First-principles data

Y₄AlSe₃ (#65) / r2SCAN+rVV10 / yttrium 4d occupation number per atom 2.1 / mean energy of the filled yttrium 4d states measured from the Fermi level -3.11 eV / aluminum 3p occupation number per atom 2.4 / mean energy of the filled aluminum 3p states measured from the Fermi level -1.32 eV / selenium 4p occupation number per atom 4.6 / mean energy of the filled selenium 4p states measured from the Fermi level -4.84 eV
Sc₂Nb₄Al₃C₃ (#15) / r2SCAN / bulk modulus B 148 GPa
Ta₂Co₅ZnB₂ (#127) / r2SCAN / minimum cobalt–boron bond distance d_min 2.05 Å / minimum cobalt–zinc bond distance d_min 2.47 Å / minimum tantalum–boron bond distance d_min 2.47 Å
C₁₃H₉NO₂ (#4) / r2SCAN+SOC / SOC-induced valence-band spin splitting 0.00 meV / spin-orbit-induced spin splitting in the conduction band 0.00 meV
YPd₂Ge₂ (#129) / r2SCAN / average Bader charge of Y 1.79 e / average Bader charge of Pd -0.83 e / average Bader charge of Ge -0.07 e
Rb₃Cd₂SnF₉ (#164) / r2SCAN / r2SCAN band gap without spin-orbit coupling 2.52 eV
Y₄ZrRh₃ (#140) / r2SCAN / magnetization 0.034 T / spin polarisation at the Fermi level 10 %
SrAg₆Sb₂ (#123), recoil-free γ-ray resonance absorption by antimony-121 / r2SCAN / antimony isomer shift referenced to InSb -0.31 mm/s / quadrupole coupling eQV_zz at the Sb site -11.77 mm/s / EFG V_zz (Sb) 26.8 ×10²¹ V/m² / (V_xx − V_yy)/V_zz at the Sb site 0.00
CaPd₄CuGa₂ (#166) / r2SCAN / EFG V_zz (Ca) -2.22 ×10²¹ V/m² / (V_xx − V_yy)/V_zz at the Ca site 0.00 / magnitude of the Ca quadrupole coupling constant 2.19 MHz / frequency of the uppermost Ca NQR line 0.469 MHz / EFG V_zz (Cu) -1.23 ×10²¹ V/m² / (V_xx − V_yy)/V_zz at the Cu site 0.00
BaSn (#63) / r2SCAN / single-crystal elastic constant C11 58.0 GPa / single-crystal elastic constant C12 20.2 GPa / single-crystal elastic constant C13 19.0 GPa / single-crystal elastic constant C22 51.6 GPa / single-crystal elastic constant C23 15.0 GPa / single-crystal elastic constant C33 57.4 GPa
AmBS3 (Pna21) / HSE06 / calculated E_g 1.63 eV
Na2Mg(SeO4)2·2H2O (P-1) / r2SCAN / shear modulus G 25.3 GPa / Young's modulus of elasticity 64.0 GPa / Poisson coefficient 0.27 / density ρ 3.17 g/cc / bulk modulus of elasticity 44.4 GPa / universal anisotropic index 0.89
Cs4Sr3F10 (I4/mmm) / r2SCAN / energy above the convex hull 18 meV/atom / cohesive energy of the solid 4.57 eV per atom / density ρ 4.26 g/cc
GaAlCr2O6 (R3) / r2SCAN+U / valence-band hole effective mass within the ab plane 5.9 m0 / m*_h,∥c 2.2 m0
α-tantalum hemicarbide (#164) / r2SCAN / average interband ε₂ between 800 and 2500 nm 34
NaAlGeSe3 (P21/m) / r2SCAN+rVV10 / energy above the convex hull 36 meV/atom / cohesive energy of the solid 3.69 eV per atom / density ρ 4.34 g/cc